solid W(C5H8N2)(CO)5 (C5H8N2 has SMILES Cn1[c-][n+](C)cc1), molecular crystal, space group Cc, 4 formula units per primitive cell, hypothetical packing copied from the Cr analogue by rev-vdW-DF2 → average length of the W–C bonds 2.072 Å, closest intermolecular O···H contact 2.31 Å, closest intermolecular O···C contact 2.97 Å, closest intermolecular C···H contact 2.73 Å, closest intermolecular W···C contact 4.25 Å